Compound, Space group, System, Functional, Remark, Result
AgAlSeS, I212121, 1 + 1 superlattice, r2SCAN, doubtful: it includes the strain energy of another functional's geometry, formation energy -0.8 eV per atom
PtS2, -, "two-dimensional (2D) nanosheet, two layers, parallel, S over Pt", MS2, -, electron affinity 4.7 eV
Zr2TaTiSi4, #6, 1 + 1 superlattice, PBEsol, -, density of states within about 0.4 eV of the Fermi level 0.395 states/eV per atom
WSeTe, -, "two-dimensional (2D) nanosheet, two layers, turned 180°, Se over a hollow", LDA, doubtful, electron affinity 3.4 eV